Task: estimate the GGA-PBEsol result for HfN (P6₃/mmc) (wavelength: 633, thickness: 10).
Answer: a* (CIE 1976 L*a*b*) -2, color coordinate b* 11, CIELAB chroma C*ab 11, solar absorptance of a flat surface 25 %, T_vis (daylight, 10 nm thick film) 42 % and width of the photon-energy range with indefinite permittivity 0.00 eV

Q: What does r²SCAN give for the (013) surface of La9Bi7O16Se8 (Amm2)?
A: The surface energy σ is 0.71 J m-2.

Task: estimate the HSE06, on the structure from r²SCAN+rVV10 result for Zr₁₀Ir₉AuGe₂Sb₈ (Cm).
Answer: optical dielectric constant ε∞ calculated with HSE06 14.15

Task: estimate the r²SCAN result for Ba₂Sr₄Ge₃N₄ (100) (Ccce).
Answer: surface energy σ 0.27 J m-2

Task: estimate the r²SCAN result for ZrGa₂ (Cmmm).
Answer: phonon-limited resistivity along the most conductive direction at 300 K 16.70 μΩ·cm, maximum-to-minimum directional resistivity ratio 1.77, phonon-limited resistivity at 77 K from the Ziman formula (r2SCAN) 3.17 μΩ·cm, phonon-limited temperature coefficient of resistivity α (r2SCAN, 300 K) 0.362 % per K, electron transport lifetime τtr at 300 K (Drude model, r2SCAN) 13.6 fs and Drude plasma frequency calculated with r2SCAN 4.20 eV

Q: What does a learned potential, in random cells that it relaxed and DFT didn't give for LaRu2RhB2 (Cmmm) (pair: Rh Ru)?
A: The ordering energy from a machine-learning potential, with cells relaxed by the potential rather than by DFT is 2 meV per atom.

Task: estimate the r²SCAN result for SiP (100) (P4₂/m).
Answer: surface energy σ 0.54 J m-2

Task: estimate the HSE result for Tb₅O₄F₇ (Aem2) (remark: 4f levels left out).
Answer: calculated smallest direct band-gap energy Eg,dir 6.29 eV

Q: What does r²SCAN give for MgZr₂B₄C (R3̄m)?
A: The r2SCAN resistivity of a square wire of width 8 nm at 300 K is 43.8 μΩ·cm.

Q: What does r²SCAN give for Ca₅(BO₃)₃F (111̄) (Cm)?
A: The surface energy σ is 0.92 J m-2.

Task: estimate the r²SCAN result for Mg₃NbN₃F (Pm3̄m).
Answer: shear modulus μ 137 GPa and elastic modulus (E) 333 GPa

Q: What does r²SCAN give for anti-La2O3-type Mg₃N₂?
A: The shear modulus μ is 49 GPa and the elastic modulus (E) is 130 GPa.